Calculated properties

Within r2SCAN+rVV10, AlBOxNy glass (Al:B = 69:31, O:N = 66:34) (remark: a learned potential made the glass) is found to have a mass per unit volume of 2.808 g cm⁻³, a Young's modulus of 148 GPa, an average cation coordination of 3.98, an average distance between bonded atoms of 1.742 Å and an energy of formation of -2.35 eV atom⁻¹.

amorphous Ge44Se56 was studied in r2SCAN+rVV10 (remark: a learned potential made the glass), where its mass per unit volume equals 4.621 g cm⁻³, its Young's modulus equals 23.4 GPa, its mean coordination number ⟨r⟩ equals 2.87, its average distance between bonded atoms equals 2.464 Å and its energy of formation equals -0.156 eV atom⁻¹.

Within r2SCAN+rVV10, In0.35Al0.27Zn0.2Sn0.18O1.49 glass (remark: a learned potential made the glass) is found to have a mass per unit volume of 5.736 g cm⁻³, a Young's modulus of 115 GPa, an average cation coordination of 5.14, an average distance between bonded atoms of 2.028 Å and an energy of formation of -2.13 eV atom⁻¹.

Al0.64Hf0.29Zr0.07O1.68 glass was studied in r2SCAN+rVV10 (remark: a learned potential made the glass), where its mass per unit volume equals 5.564 g cm⁻³, its Young's modulus equals 165 GPa, its average cation coordination equals 5.30, its average distance between bonded atoms equals 1.945 Å and its energy of formation equals -3.41 eV atom⁻¹.

amorphous Co56B26Hf18 was studied in r²SCAN (remark: a learned potential made the glass), where its mass per unit volume equals 10.18 g cm⁻³, its mean coordination number ⟨r⟩ equals 11.7, its average distance between bonded atoms equals 2.494 Å and its energy of formation equals -0.195 eV atom⁻¹.

Within r2SCAN+rVV10, Sb30Si32Te38 glass (remark: a learned potential made the glass) is found to have a mass per unit volume of 4.868 g cm⁻³, a Young's modulus of 26.2 GPa, a mean coordination number ⟨r⟩ of 2.97, an average distance between bonded atoms of 2.634 Å and an energy of formation of 0.0754 eV atom⁻¹.

As28Ge42Se30 glass was studied in r2SCAN+rVV10 (remark: a learned potential made the glass), where its mass per unit volume equals 4.877 g cm⁻³, its Young's modulus equals 38.6 GPa, its mean coordination number ⟨r⟩ equals 3.13, its average distance between bonded atoms equals 2.464 Å and its energy of formation equals -0.0249 eV atom⁻¹.

Within r2SCAN+rVV10, S25Sb46Te29 glass (remark: a learned potential made the glass) is found to have a mass per unit volume of 5.282 g cm⁻³, a Young's modulus of 21.3 GPa, a mean coordination number ⟨r⟩ of 2.61, an average distance between bonded atoms of 2.742 Å and an energy of formation of -0.0681 eV atom⁻¹.

Hf0.9Mg0.1O1.9 glass was studied in r2SCAN+rVV10 (remark: a learned potential made the glass), where its mass per unit volume equals 9.207 g cm⁻³, its Young's modulus equals 153 GPa, its average cation coordination equals 6.31, its average distance between bonded atoms equals 2.105 Å and its energy of formation equals -3.68 eV atom⁻¹.

Within r²SCAN, glassy Co17Fe44P25Si14 (remark: a learned potential made the glass) is found to have a mass per unit volume of 6.604 g cm⁻³, a mean coordination number ⟨r⟩ of 10.8, an average distance between bonded atoms of 2.493 Å and an energy of formation of -0.179 eV atom⁻¹.

SiAlOxNy glass (Si:Al = 59:41, O:N = 41:59) was studied in r2SCAN+rVV10 (remark: a learned potential made the glass), where its mass per unit volume equals 2.999 g cm⁻³, its Young's modulus equals 186 GPa, its average cation coordination equals 4.13, its average distance between bonded atoms equals 1.772 Å and its energy of formation equals -1.87 eV atom⁻¹.

Sn0.59Mg0.15Zn0.14In0.12O1.65 glass was studied in r2SCAN+rVV10 (remark: a learned potential made the glass), where its mass per unit volume equals 6.159 g cm⁻³, its Young's modulus equals 113 GPa, its average cation coordination equals 5.48, its average distance between bonded atoms equals 2.066 Å and its energy of formation equals -1.88 eV atom⁻¹.

Hf0.56Zr0.39Al0.05O1.975 glass was studied in r2SCAN+rVV10 (remark: a learned potential made the glass), where its mass per unit volume equals 7.628 g cm⁻³, its Young's modulus equals 145 GPa, its average cation coordination equals 6.40, its average distance between bonded atoms equals 2.108 Å and its energy of formation equals -3.68 eV atom⁻¹.

Within r2SCAN+rVV10, Al0.65Ti0.19Sr0.16O1.515 glass (remark: a learned potential made the glass) is found to have a mass per unit volume of 3.499 g cm⁻³, a Young's modulus of 117 GPa, an average cation coordination of 5.11, an average distance between bonded atoms of 2.026 Å and an energy of formation of -3.29 eV atom⁻¹.

amorphous Sn58In24Ga18 oxide was studied in r2SCAN+rVV10 (remark: a learned potential made the glass), where its mass per unit volume equals 6.398 g cm⁻³, its Young's modulus equals 116 GPa, its average cation coordination equals 5.61, its average distance between bonded atoms equals 2.067 Å and its energy of formation equals -1.79 eV atom⁻¹.

Within r2SCAN+rVV10, amorphous Al40Hf38Si22 oxide (remark: a learned potential made the glass) is found to have a mass per unit volume of 5.615 g cm⁻³, a Young's modulus of 124 GPa, an average cation coordination of 5.05, an average distance between bonded atoms of 1.917 Å and an energy of formation of -3.34 eV atom⁻¹.